Computed values

r2SCAN run on Rb3CdB5O10 (space group P21/c, no. 14) finished: mean Bader effective charge Q_B of Rb = 0.88 e, mean Bader effective charge Q_B of Cd = 1.32 e, mean Bader effective charge Q_B of B = 2.41 e, mean Bader effective charge Q_B of O = -1.60 e